DFT results

Within DFT-HSE06, Na on Al's site in GaAl3P4 in P-43m (an ordered alloy) (remark: a charge may not be stable) is found to have an ε(1+/0) − E_v of 0.37 eV, an E_c − ε(1+/0) of 1.94 eV, an ε(0/1-) − E_v of 0.58 eV and an E_c − ε(0/1-) of 1.73 eV.

The P primary knock-on atom (PKA) in gallium phosphide in F-43m, #216 (one simulation of a primary knock-on atom with 4 bonds to gallium, 0 K cell of 144 atoms, launched with 14.3 eV roughly 3° off [-1-1-1] and 3° from head-on toward a bonded neighbor, launch line passing 0.1 Å from the gallium atom 2.4 Å ahead) was studied in r2SCAN molecular dynamics (remark: the pseudopotentials are a few % off in the closest collision), where its kinetic energy of the primary knock-on atom at 39.36 fs equals 3.72 eV, its kinetic energy of the primary knock-on atom at 59.81 fs equals 2.51 eV, its kinetic energy of the primary knock-on atom at 89.65 fs equals 0.10 eV, its kinetic energy of the primary knock-on atom at 131.03 fs equals 2.41 eV, its kinetic energy of the primary knock-on atom at 193.48 fs equals 0.07 eV and its kinetic energy of the primary knock-on atom at 293.54 fs equals 0.06 eV.

Within r2SCAN on r2SCAN+rVV10 geometries, intact adsorbed W(CO)6 on amorphous Al2O3 with 7.2 OH per nm² (coverage 0.90 per nm²) (remark: one small patch, and a learned potential made the glass; the surface is metastable, as it has a lower form; a bond of the surface opens) is found to have a ΔE_vac relative to the adsorbate-free surface of 0.09 eV.

Within HSE06 at r2SCAN's lattice, the NV center (NC–VC) in carbon in Fd-3m, #227 (charge -2, nearly C3v symmetry, atom: the defect's N, with 3 C as neighbours) is found to have a highest local vibrational mode (LVM) frequency with only this atom allowed to move of 971 cm^-1.